DFT results

1. Sr6Y2Ga4O15 (space group P2/c): r2SCAN shear modulus 47 GPa, E 121 GPa
2. alpha″-Fe8N: r2SCAN shear modulus 83 GPa, E 217 GPa
3. downeyite (selenious anhydride): r2SCAN shear modulus 13 GPa, E 33 GPa
4. monoclinic SnGe2O6 (space group C2/c, monoclinic): r2SCAN shear modulus 50 GPa, E 124 GPa